Relaxed structures from a DFT study of BaTiO3 (P4mm); tetragonal perovskite structure, in shear on (010) along [101]

They can include metastable forms, forms that only their symmetry keeps from distorting, and reference structures, such as a clean host or a free molecule. Many lattices were held, and may come from another functional.

The crystal (1 Ba, 3 O and 1 Ti atoms), relaxed in r2SCAN with its shear strain held at 1.4% and its other strains free:
5
Lattice="2.7708 2.832 0 0.0556 -0.0168 4.0625 2.8984 -2.832 0" pbc="T T T"
O 2.894 -0.051 0.083
Ti 2.821 0.016 1.926
O 1.548 -1.485 2.07
O 1.511 1.317 2.056
Ba 2.836 2.801 4.022

The crystal (1 Ba, 3 O and 1 Ti atoms), relaxed in r2SCAN with its shear strain held at 3.5% and its other strains free:
5
Lattice="2.8374 2.8318 0 0.139 -0.001 4.0622 2.8472 -2.8318 0" pbc="T T T"
O 2.917 -0.039 0.081
Ti 2.835 -0.036 1.923
O 1.591 -1.436 2.066
O 1.588 1.354 2.064
Ba 2.975 2.794 4.021

The crystal (1 Ba, 3 O and 1 Ti atoms), relaxed in r2SCAN with its shear strain held at 2.45% and its other strains free:
5
Lattice="2.8479 2.8353 0 0.0973 0.0006 4.0466 2.8441 -2.8353 0" pbc="T T T"
O 2.92 -0.038 0.074
Ti 2.817 -0.04 1.924
O 1.571 -1.431 2.054
O 1.572 1.356 2.054
Ba 2.943 2.797 4.01

The crystal (BaTiO3), relaxed in r2SCAN with its shear strain held at 1.92% and its other strains free:
{"group": "Cm", "cell": {"a": 5.693, "b": 5.672, "c": 4.042, "beta": 91.08}, "sites": [["Ba", "2a", 0.0067, 0, 0.0086], ["O", "2a", 0.0195, 0.5, 0.9822], ["O", "4b", 0.2743, 0.2457, 0.4928], ["Ti", "2a", 0.4934, 0, 0.5237]]}

The crystal (1 Ba, 3 O and 1 Ti atoms), relaxed in r2SCAN with its shear strain held at 7% and its other strains free:
5
Lattice="2.8306 2.8201 0 0.278 0.0004 4.1279 2.8343 -2.8201 0" pbc="T T T"
O 2.913 -0.038 0.107
Ti 2.893 -0.038 1.927
O 1.655 -1.436 2.11
O 1.653 1.359 2.109
Ba 3.102 2.782 4.067

The crystal (1 Ba, 3 O and 1 Ti atoms), relaxed in r2SCAN with its shear strain held at 10.5% and its other strains free:
5
Lattice="2.8199 2.8036 0 0.417 0.0009 4.23 2.8173 -2.8036 0" pbc="T T T"
O 2.91 -0.038 0.146
Ti 2.946 -0.038 1.944
O 1.716 -1.438 2.173
O 1.718 1.363 2.174
Ba 3.221 2.767 4.138

The crystal (1 Ba, 3 O and 1 Ti atoms), relaxed in r2SCAN with its shear strain held at 14% and its other strains free:
5
Lattice="2.801 2.7773 0 0.556 0 4.3908 2.7983 -2.7773 0" pbc="T T T"
O 2.908 -0.037 0.204
Ti 2.99 -0.038 1.983
O 1.778 -1.437 2.272
O 1.779 1.362 2.273
Ba 3.325 2.739 4.246

The crystal (1 Ba, 3 O and 1 Ti atoms), relaxed in r2SCAN with its shear strain held at 17.5% and its other strains free:
5
Lattice="2.7758 2.7448 0 0.695 -0.0007 4.6058 2.7783 -2.7448 0" pbc="T T T"
O 2.908 -0.037 0.277
Ti 3.03 -0.038 2.046
O 1.84 -1.432 2.407
O 1.839 1.356 2.406
Ba 3.416 2.707 4.379

The crystal (BaTiO3), relaxed in r2SCAN with its shear strain held at 15.75% and its other strains free:
{"group": "Cm", "cell": {"a": 5.577, "b": 5.523, "c": 4.538, "beta": 97.92}, "sites": [["Ba", "2a", 0.0037, 0, 0.0409], ["O", "2a", 0.0222, 0.5, 0.9467], ["O", "4b", 0.2729, 0.253, 0.4801], ["Ti", "2a", 0.4963, 0, 0.5522]]}

The crystal (1 Ba, 3 O and 1 Ti atoms), relaxed in r2SCAN with its shear strain held at 21% and its other strains free:
5
Lattice="2.7501 2.7088 0 0.834 0.0002 4.865 2.7527 -2.7088 0" pbc="T T T"
O 2.905 -0.037 0.365
Ti 3.07 -0.037 2.131
O 1.904 -1.419 2.572
O 1.903 1.346 2.57
Ba 3.495 2.672 4.524

The crystal (1 Ba, 3 O and 1 Ti atoms), relaxed in r2SCAN with its shear strain held at 24.5% and its other strains free:
5
Lattice="2.7408 2.6836 0 0.973 -0.0016 5.0503 2.7343 -2.6836 0" pbc="T T T"
O 2.911 -0.035 0.429
Ti 3.12 -0.037 2.193
O 1.973 -1.411 2.684
O 1.977 1.335 2.691
Ba 6.326 -0.038 4.628

The crystal (1 Ba, 3 O and 1 Ti atoms), relaxed in r2SCAN with its shear strain held at 19.25% and its other strains free:
5
Lattice="2.7621 2.7259 0 0.7645 0.0005 4.7428 2.7639 -2.7259 0" pbc="T T T"
O 2.904 -0.037 0.324
Ti 3.049 -0.037 2.09
O 1.872 -1.425 2.495
O 1.871 1.352 2.493
Ba 3.454 2.689 4.456

The crystal (1 Ba, 3 O and 1 Ti atoms), relaxed in r2SCAN with its shear strain held at 28% and its other strains free:
5
Lattice="2.7332 2.6661 0 1.112 -0.0077 5.1802 2.7251 -2.6661 0" pbc="T T T"
O 2.926 -0.034 0.475
Ti 3.172 -0.039 2.238
O 2.044 -1.41 2.76
O 2.048 1.326 2.771
Ba 6.42 -0.043 4.707

The crystal (1 Ba, 3 O and 1 Ti atoms), relaxed in r2SCAN with its shear strain held at 31.5% and its other strains free:
5
Lattice="2.7295 2.6523 0 1.251 -0.0128 5.2891 2.7201 -2.6523 0" pbc="T T T"
O 2.948 -0.036 0.513
Ti 3.228 -0.042 2.275
O 2.116 -1.407 2.824
O 2.121 1.32 2.836
Ba 6.524 -0.047 4.775

The crystal (1 Ba, 3 O and 1 Ti atoms), relaxed in r2SCAN with its shear strain held at 35% and its other strains free:
5
Lattice="2.7256 2.6403 0 1.39 -0.0148 5.3902 2.7168 -2.6403 0" pbc="T T T"
O 2.971 -0.038 0.548
Ti 3.285 -0.043 2.31
O 2.188 -1.403 2.884
O 2.193 1.316 2.895
Ba 6.63 -0.048 4.839

The crystal (1 Ba, 3 O and 1 Ti atoms), relaxed in r2SCAN with its shear strain held at 38.5% and its other strains free:
5
Lattice="2.7236 2.63 0 1.529 -0.0129 5.4774 2.7151 -2.63 0" pbc="T T T"
O 2.995 -0.041 0.582
Ti 3.342 -0.043 2.34
O 2.261 -1.398 2.935
O 2.264 1.314 2.94
Ba 6.741 -0.044 4.896

The crystal (1 Ba, 3 O and 1 Ti atoms), relaxed in r2SCAN with its shear strain held at 42% and its other strains free:
5
Lattice="2.718 2.6207 0 1.668 -0.0054 5.5681 2.7126 -2.6207 0" pbc="T T T"
O 3.017 -0.042 0.617
Ti 3.398 -0.04 2.371
O 2.334 -1.39 2.991
O 2.335 1.315 2.987
Ba 6.846 -0.035 4.954

The crystal (1 Ba, 3 O and 1 Ti atoms), relaxed in r2SCAN with its shear strain held at 45.5% and its other strains free:
5
Lattice="2.7106 2.6132 0 1.807 0.0074 5.651 2.7108 -2.6132 0" pbc="T T T"
O 3.038 -0.042 0.649
Ti 3.456 -0.035 2.4
O 5.116 1.233 3.045
O 2.403 1.321 3.026
Ba 6.953 -0.022 5.008

The crystal (1 Ba, 3 O and 1 Ti atoms), relaxed in r2SCAN with its shear strain held at 47.25% and its other strains free:
5
Lattice="2.7045 2.6103 0 1.8765 0.0186 5.6896 2.7127 -2.6103 0" pbc="T T T"
O 3.05 -0.043 0.664
Ti 3.484 -0.03 2.413
O 2.435 1.326 3.041
O 5.146 1.238 3.072
Ba 7.008 -0.011 5.034

The crystal (1 Ba, 3 O and 1 Ti atoms), relaxed in r2SCAN with its shear strain held at 46.37% and its other strains free:
5
Lattice="2.7075 2.6119 0 1.8415 0.0135 5.6693 2.7122 -2.6119 0" pbc="T T T"
O 3.044 -0.043 0.656
Ti 3.47 -0.032 2.406
O 2.419 1.324 3.033
O 5.131 1.236 3.057
Ba 6.981 -0.016 5.021

The crystal (1 Ba, 3 O and 1 Ti atoms), relaxed in r2SCAN with its shear strain held at 43.75% and its other strains free:
5
Lattice="2.7156 2.6175 0 1.7375 0.0001 5.6062 2.7116 -2.6175 0" pbc="T T T"
O 3.028 -0.042 0.631
Ti 3.428 -0.038 2.384
O 5.085 1.232 3.014
O 2.37 1.318 3.006
Ba 6.901 -0.03 4.98

The crystal (1 Ba, 3 O and 1 Ti atoms), relaxed in r2SCAN with its shear strain held at 44.63% and its other strains free:
5
Lattice="2.7139 2.6156 0 1.7724 0.0042 5.6261 2.7124 -2.6156 0" pbc="T T T"
O 3.033 -0.042 0.638
Ti 3.442 -0.036 2.391
O 5.102 1.233 3.029
O 2.388 1.32 3.015
Ba 6.93 -0.026 4.992

The crystal (1 Ba, 3 O and 1 Ti atoms), relaxed in r2SCAN with its shear strain held at 42.87% and its other strains free:
5
Lattice="2.7172 2.6192 0 1.7025 -0.0026 5.5864 2.7114 -2.6192 0" pbc="T T T"
O 3.022 -0.042 0.623
Ti 3.413 -0.039 2.378
O 2.351 -1.388 3.002
O 2.353 1.317 2.996
Ba 6.874 -0.033 4.966

The crystal (1 Ba, 3 O and 1 Ti atoms), relaxed in r2SCAN with its shear strain held at 40.25% and its other strains free:
5
Lattice="2.7222 2.6252 0 1.5985 -0.0093 5.5243 2.7108 -2.6252 0" pbc="T T T"
O 3.004 -0.041 0.599
Ti 3.371 -0.042 2.356
O 2.296 -1.394 2.964
O 2.3 1.315 2.966
Ba 6.792 -0.04 4.925

The crystal (1 Ba, 3 O and 1 Ti atoms), relaxed in r2SCAN with its shear strain held at 41.13% and its other strains free:
5
Lattice="2.7214 2.623 0 1.6334 -0.0062 5.5456 2.7106 -2.623 0" pbc="T T T"
O 3.009 -0.04 0.607
Ti 3.386 -0.041 2.364
O 2.314 -1.391 2.978
O 2.319 1.316 2.977
Ba 6.819 -0.038 4.939

The crystal (1 Ba, 3 O and 1 Ti atoms), relaxed in r2SCAN with its shear strain held at 39.38% and its other strains free:
5
Lattice="2.7228 2.6274 0 1.5639 -0.0106 5.5033 2.7117 -2.6274 0" pbc="T T T"
O 2.999 -0.041 0.591
Ti 3.357 -0.042 2.349
O 2.278 -1.395 2.951
O 2.282 1.315 2.955
Ba 6.765 -0.042 4.912

The crystal (1 Ba, 3 O and 1 Ti atoms), relaxed in r2SCAN with its shear strain held at 38.5% and its other strains free:
5
Lattice="2.2759 2.4842 0 1.529 1.8095 5.7428 2.7396 -2.4842 0" pbc="T T T"
O 2.6 0.062 0.702
Ti 3.059 0.583 2.384
O 2.017 2.182 2.35
O 4.447 2.098 3.612
Ba 1.684 1.914 5.308

The crystal (1 Ba, 3 O and 1 Ti atoms), relaxed in r2SCAN with its shear strain held at 36.75% and its other strains free:
5
Lattice="2.725 2.6348 0 1.4595 -0.0136 5.435 2.7152 -2.6348 0" pbc="T T T"
O 2.983 -0.039 0.566
Ti 3.314 -0.043 2.326
O 2.224 -1.4 2.91
O 2.229 1.315 2.918
Ba 6.685 -0.046 4.868

The crystal (1 Ba, 3 O and 1 Ti atoms), relaxed in r2SCAN with its shear strain held at 37.62% and its other strains free:
5
Lattice="2.7243 2.6324 0 1.494 -0.0112 5.4565 2.7139 -2.6324 0" pbc="T T T"
O 2.987 -0.038 0.574
Ti 3.328 -0.042 2.333
O 2.243 -1.398 2.923
O 2.247 1.315 2.931
Ba 6.71 -0.044 4.881

The crystal (1 Ba, 3 O and 1 Ti atoms), relaxed in r2SCAN with its shear strain held at 36.75% and its other strains free:
5
Lattice="2.2549 2.5038 0 1.4595 1.5602 5.7073 2.7722 -2.5038 0" pbc="T T T"
O 2.617 0.024 0.682
O 1.972 2.091 2.349
Ti 3.07 0.517 2.382
O 4.409 2 3.551
Ba 1.565 1.602 5.304

The crystal (1 Ba, 3 O and 1 Ti atoms), relaxed in r2SCAN with its shear strain held at 35.88% and its other strains free:
5
Lattice="2.7258 2.6373 0 1.4249 -0.0138 5.4128 2.7155 -2.6373 0" pbc="T T T"
O 2.977 -0.039 0.558
Ti 3.299 -0.043 2.318
O 2.206 -1.401 2.897
O 2.211 1.315 2.906
Ba 6.657 -0.047 4.853

The crystal (1 Ba, 3 O and 1 Ti atoms), relaxed in r2SCAN with its shear strain held at 35.88% and its other strains free:
5
Lattice="2.6976 2.637 0 1.4249 0.0515 5.4152 2.7427 -2.637 0" pbc="T T T"
O 2.975 -0.04 0.559
Ti 3.3 -0.012 2.319
O 2.22 -1.364 2.931
O 2.199 1.353 2.875
Ba 6.655 0.012 4.854

The crystal (1 Ba, 3 O and 1 Ti atoms), relaxed in PBEsol with its shear strain held at 1.4% and its other strains free:
5
Lattice="2.7737 2.8126 0 0.0554 -0.0106 4.0129 2.8545 -2.8126 0" pbc="T T T"
O 2.873 -0.052 0.061
Ti 2.814 0.009 1.919
O 1.521 -1.47 2.04
O 1.497 1.324 2.032
Ba 2.843 2.784 3.98

The crystal (1 Ba, 3 O and 1 Ti atoms), relaxed in PBEsol with its shear strain held at 3.5% and its other strains free:
5
Lattice="2.8219 2.8128 0 0.1385 0.0005 4.0172 2.8185 -2.8128 0" pbc="T T T"
O 2.893 -0.038 0.062
Ti 2.83 -0.04 1.917
O 1.567 -1.43 2.041
O 1.569 1.356 2.041
Ba 2.962 2.775 3.981

The crystal (1 Ba, 3 O and 1 Ti atoms), relaxed in PBEsol with its shear strain held at 2.45% and its other strains free:
5
Lattice="2.8203 2.814 0 0.0969 -0.0002 4.0084 2.8221 -2.814 0" pbc="T T T"
O 2.893 -0.038 0.058
Ti 2.81 -0.038 1.92
O 1.548 -1.431 2.034
O 1.548 1.354 2.034
Ba 2.92 2.776 3.976

The crystal (BaTiO3), relaxed in PBEsol with its shear strain held at 1.92% and its other strains free:
{"group": "Cm", "cell": {"a": 5.645, "b": 5.631, "c": 4.003, "beta": 91.09}, "sites": [["Ba", "2a", 0.0074, 0, 0.0076], ["O", "2a", 0.0193, 0.5, 0.9863], ["O", "4b", 0.2725, 0.2472, 0.4931], ["Ti", "2a", 0.4964, 0, 0.5201]]}

The crystal (1 Ba, 3 O and 1 Ti atoms), relaxed in PBEsol with its shear strain held at 7% and its other strains free:
5
Lattice="2.815 2.8041 0 0.2769 0.0003 4.0697 2.8123 -2.8041 0" pbc="T T T"
O 2.892 -0.038 0.085
Ti 2.888 -0.039 1.916
O 1.636 -1.434 2.079
O 1.637 1.359 2.079
Ba 3.087 2.766 4.015

The crystal (1 Ba, 3 O and 1 Ti atoms), relaxed in PBEsol with its shear strain held at 10.5% and its other strains free:
5
Lattice="2.804 2.7902 0 0.4154 0.0004 4.1539 2.8038 -2.7902 0" pbc="T T T"
O 2.891 -0.038 0.118
Ti 2.942 -0.037 1.925
O 1.705 -1.437 2.135
O 1.705 1.361 2.135
Ba 3.203 2.753 4.071

The crystal (BaTiO3), relaxed in PBEsol with its shear strain held at 14% and its other strains free:
{"group": "Cm", "cell": {"a": 5.578, "b": 5.535, "c": 4.33, "beta": 97.35}, "sites": [["Ba", "2a", 0.0037, 0, 0.0305], ["O", "2a", 0.0215, 0.5, 0.9603], ["O", "4b", 0.2729, 0.2529, 0.4822], ["Ti", "2a", 0.4971, 0, 0.5448]]}

The crystal (BaTiO3), relaxed in PBEsol with its shear strain held at 17.5% and its other strains free:
{"group": "Cm", "cell": {"a": 5.535, "b": 5.468, "c": 4.567, "beta": 98.72}, "sites": [["Ba", "2a", 0.0019, 0, 0.0481], ["O", "2a", 0.0227, 0.5, 0.9453], ["O", "4b", 0.2727, 0.255, 0.4765], ["Ti", "2a", 0.4979, 0, 0.5534]]}

The crystal (1 Ba, 3 O and 1 Ti atoms), relaxed in PBEsol with its shear strain held at 21% and its other strains free:
5
Lattice="2.7389 2.6911 0 0.8308 -0.0012 4.8214 2.734 -2.6911 0" pbc="T T T"
O 2.884 -0.037 0.352
Ti 3.063 -0.039 2.114
O 1.896 -1.416 2.56
O 1.898 1.343 2.562
Ba 6.203 -0.038 4.466

The crystal (1 Ba, 3 O and 1 Ti atoms), relaxed in PBEsol with its shear strain held at 15.75% and its other strains free:
5
Lattice="2.7789 2.7518 0 0.6231 0.0008 4.3966 2.7792 -2.7518 0" pbc="T T T"
O 2.893 -0.037 0.206
Ti 3.008 -0.037 1.982
O 1.803 -1.435 2.288
O 1.804 1.361 2.288
Ba 3.355 2.715 4.227

The crystal (1 Ba, 3 O and 1 Ti atoms), relaxed in RPBE with its shear strain held at 1.4% and its other strains free:
5
Lattice="2.7155 2.888 0 0.0558 -0.0468 4.2227 3.0733 -2.888 0" pbc="T T T"
O 2.956 -0.056 0.137
Ti 2.849 0.041 1.957
O 1.526 1.29 2.134
O 1.661 -1.555 2.186
Ba 5.829 -0.033 4.143

The crystal (1 Ba, 3 O and 1 Ti atoms), relaxed in RPBE with its shear strain held at 3.5% and its other strains free:
5
Lattice="2.7362 2.8776 0 0.1395 -0.0421 4.2491 3.051 -2.8776 0" pbc="T T T"
O 2.967 -0.049 0.145
Ti 2.871 0.018 1.961
O 1.705 -1.533 2.2
O 1.579 1.302 2.159
Ba 5.902 -0.039 4.159

The crystal (1 Ba, 3 O and 1 Ti atoms), relaxed in RPBE with its shear strain held at 2.45% and its other strains free:
5
Lattice="2.7348 2.882 0 0.0977 -0.0407 4.23 3.0564 -2.882 0" pbc="T T T"
O 2.966 -0.051 0.139
Ti 2.854 0.022 1.958
O 1.558 1.301 2.144
O 1.685 -1.535 2.188
Ba 5.866 -0.035 4.146

The crystal (1 Ba, 3 O and 1 Ti atoms), relaxed in RPBE with its shear strain held at 1.92% and its other strains free:
5
Lattice="2.7239 2.885 0 0.0766 -0.0434 4.2232 3.0676 -2.885 0" pbc="T T T"
O 2.962 -0.053 0.136
Ti 2.851 0.031 1.957
O 1.542 1.295 2.137
O 1.676 -1.545 2.185
Ba 5.848 -0.034 4.142

The crystal (1 Ba, 3 O and 1 Ti atoms), relaxed in RPBE with its shear strain held at 7% and its other strains free:
5
Lattice="2.8065 2.8441 0 0.2791 -0.0206 4.3981 2.9235 -2.8441 0" pbc="T T T"
O 2.949 -0.041 0.197
Ti 2.906 -0.02 1.996
O 1.718 -1.48 2.286
O 1.669 1.343 2.267
Ba 3.056 2.798 4.248

The crystal (1 Ba, 3 O and 1 Ti atoms), relaxed in RPBE with its shear strain held at 5.25% and its other strains free:
5
Lattice="2.7653 2.864 0 0.2093 -0.036 4.3046 3.0011 -2.864 0" pbc="T T T"
O 2.963 -0.045 0.164
Ti 2.89 0 1.973
O 1.72 -1.512 2.232
O 1.622 1.317 2.2
Ba 5.949 -0.046 4.192

The crystal (1 Ba, 3 O and 1 Ti atoms), relaxed in RPBE with its shear strain held at 10.5% and its other strains free:
5
Lattice="2.8134 2.7926 0 0.4186 -0.0017 4.7435 2.8171 -2.7926 0" pbc="T T T"
O 2.907 -0.038 0.319
Ti 2.939 -0.038 2.102
O 1.736 -1.439 2.502
O 1.734 1.36 2.502
Ba 3.181 2.753 4.433

The crystal (1 Ba, 3 O and 1 Ti atoms), relaxed in RPBE with its shear strain held at 8.75% and its other strains free:
5
Lattice="2.8393 2.8191 0 0.3489 -0.0004 4.5505 2.8415 -2.8191 0" pbc="T T T"
O 2.926 -0.038 0.252
Ti 2.923 -0.038 2.04
O 1.713 -1.446 2.376
O 1.713 1.369 2.376
Ba 3.151 2.78 4.333

The crystal (1 Ba, 3 O and 1 Ti atoms), relaxed in RPBE with its shear strain held at 9.63% and its other strains free:
5
Lattice="2.8293 2.8053 0 0.384 0.0011 4.65 2.8247 -2.8053 0" pbc="T T T"
O 2.916 -0.038 0.286
Ti 2.931 -0.039 2.071
O 1.722 -1.441 2.441
O 1.724 1.367 2.442
Ba 3.169 2.768 4.385

The crystal (1 Ba, 3 O and 1 Ti atoms), relaxed in RPBE with its shear strain held at 14% and its other strains free:
5
Lattice="2.797 2.7677 0 0.5582 -0.0002 4.945 2.8002 -2.7677 0" pbc="T T T"
O 2.914 -0.037 0.389
Ti 2.987 -0.037 2.169
O 1.804 -1.429 2.632
O 1.802 1.354 2.631
Ba 3.272 2.729 4.541

The crystal (1 Ba, 3 O and 1 Ti atoms), relaxed in RPBE with its shear strain held at 12.25% and its other strains free:
5
Lattice="2.8045 2.7776 0 0.4884 0 4.8633 2.8032 -2.7776 0" pbc="T T T"
O 2.908 -0.038 0.361
Ti 2.961 -0.038 2.142
O 1.766 -1.432 2.58
O 1.766 1.358 2.58
Ba 3.226 2.739 4.497

The crystal (BaTiO3), relaxed in RPBE with its shear strain held at 11.37% and its other strains free:
{"group": "Cm", "cell": {"a": 5.617, "b": 5.568, "c": 4.832, "beta": 95.38}, "sites": [["Ba", "2a", 0.002, 0, 0.0711], ["O", "2a", 0.0185, 0.5, 0.9288], ["O", "4b", 0.2756, 0.2509, 0.4708], ["Ti", "2a", 0.4963, 0, 0.5585]]}

The crystal (1 Ba, 3 O and 1 Ti atoms), relaxed in RPBE with its shear strain held at 13.13% and its other strains free:
5
Lattice="2.8011 2.7723 0 0.5235 0.0003 4.907 2.8007 -2.7723 0" pbc="T T T"
O 2.911 -0.038 0.376
Ti 2.974 -0.038 2.156
O 1.785 -1.43 2.608
O 1.785 1.356 2.608
Ba 3.249 2.735 4.52

The crystal (1 Ba, 3 O and 1 Ti atoms), relaxed in RPBE with its shear strain held at 17.5% and its other strains free:
5
Lattice="2.7935 2.7527 0 0.6977 0.0029 5.076 2.7972 -2.7527 0" pbc="T T T"
O 2.939 -0.037 0.435
Ti 3.044 -0.036 2.214
O 1.88 -1.423 2.716
O 1.879 1.351 2.713
Ba 6.169 -0.035 4.611

The crystal (1 Ba, 3 O and 1 Ti atoms), relaxed in RPBE with its shear strain held at 21% and its other strains free:
5
Lattice="2.7941 2.7411 0 0.8373 0.0037 5.1834 2.7993 -2.7411 0" pbc="T T T"
O 2.969 -0.036 0.474
Ti 3.105 -0.035 2.252
O 1.96 -1.419 2.783
O 1.958 1.347 2.78
Ba 6.275 -0.035 4.669

The crystal (1 Ba, 3 O and 1 Ti atoms), relaxed in RPBE with its shear strain held at 24.5% and its other strains free:
5
Lattice="2.7996 2.7316 0 0.9768 0.0036 5.2825 2.8021 -2.7316 0" pbc="T T T"
O 3.004 -0.035 0.512
Ti 3.17 -0.035 2.288
O 2.041 -1.415 2.843
O 2.04 1.344 2.843
Ba 6.383 -0.035 4.719

The crystal (1 Ba, 3 O and 1 Ti atoms), relaxed in RPBE with its shear strain held at 28% and its other strains free:
5
Lattice="2.8059 2.7242 0 1.1164 -0.0002 5.374 2.8089 -2.7242 0" pbc="T T T"
O 3.041 -0.035 0.549
Ti 3.237 -0.036 2.322
O 2.124 -1.415 2.898
O 2.122 1.338 2.9
Ba 6.494 -0.038 4.766

The crystal (1 Ba, 3 O and 1 Ti atoms), relaxed in RPBE with its shear strain held at 31.5% and its other strains free:
5
Lattice="2.8159 2.7193 0 1.2559 -0.0025 5.4693 2.8129 -2.7193 0" pbc="T T T"
O 3.081 -0.036 0.59
Ti 3.306 -0.038 2.358
O 2.207 -1.413 2.956
O 2.208 1.336 2.96
Ba 6.6 -0.039 4.809

The crystal (1 Ba, 3 O and 1 Ti atoms), relaxed in RPBE with its shear strain held at 38.5% and its other strains free:
5
Lattice="2.8457 2.7239 0 1.535 -0.004 5.6711 2.8218 -2.7239 0" pbc="T T T"
O 3.18 -0.045 0.691
Ti 3.459 -0.043 2.442
O 2.38 -1.409 3.085
O 2.389 1.337 3.081
Ba 6.79 -0.035 4.88

The crystal (1 Ba, 3 O and 1 Ti atoms), relaxed in RPBE with its shear strain held at 35% and its other strains free:
5
Lattice="2.8128 2.7186 0 1.3955 0.0025 5.5658 2.8342 -2.7186 0" pbc="T T T"
O 3.126 -0.033 0.635
Ti 3.381 -0.032 2.397
O 2.299 -1.411 3.018
O 2.291 1.335 3.017
Ba 6.702 -0.037 4.847
